r2SCAN ΔSCF on HSE06 geometries run on SiO2-covered Si(110), Si atom (bonded to 4 Si at 2.35 to 2.36 Å; 3.0 Å from the defect's centre; 6.5 Å into the Si from the interface) at interstitial H (charge +1; 7.6 Å into the Si from the interface) in a stack (remark: atoms' shifts narrowly missed their lab check; one small model of the interface; the frozen core made Si's shifts 12% too large in test molecules) finished: core-level Si 2p binding-energy shift (relative to the same atom without the defect) = 0.39 eV